Calculated properties

When AlRu$_{2}$Mo (Fm$\bar{3}$m, No. 225) is calculated with optB88-vdW, the density of states within about 0.2 eV of the Fermi level is 0.980 states/eV per atom, the mean Fermi velocity is 2.370 10⁵ m/s, the shear modulus (Hill average) is 74.67 GPa, the Young's modulus (Hill average) is 203.3 GPa, the elastic constant C11 is 307.0 GPa and the elastic constant C12 is 212.7 GPa.
We ran r²SCAN on TiScN$_{2}$ (P4/mmm, No. 123) (at 15 GPa) and found that its density of states within about 0.2 eV of the Fermi level is 0.266 states/eV per atom and its mean Fermi velocity is 6.991 10⁵ m/s.